Calculated properties

low-k organosilicate glass (SiCOH) with a 2:3 CH3:Si ratio (Si27C18O45H54 supercell), reaction Si-O + NH3 → Si-NH2 + H-O of one molecule with one Si-O bond, for one representative 1.61 Å Si–O bond, attacked Si coordinated by 4 O, leaving O by 2 Si, Si–O–Si angle 145° | rev-vdW-DF2 on r2SCAN+rVV10 geometries (remark: the same calculation in r2SCAN+rVV10 missed its lab check on reaction energies; the glass is a bond-switching model) | reaction energy (from the free gas and the empty glass, negative if favourable) 0.65 eV
the gas-phase ligand exchange InF3 + Al(CH3)3 → In(CH3)F2 + Al(CH3)2F | ωB97X-D3(BJ) | In-F distance (reacting bond in the first reactant) 1.92 Å | In-F Mayer bond order (reacting bond in the first reactant) 0.91 | Hirshfeld charge on the In in the first reactant 0.99 e | Al-C distance (reacting bond in the second reactant) 1.96 Å | Al-C Mayer bond order (reacting bond in the second reactant) 1.05 | Hirshfeld charge on the Al in the second reactant 0.59 e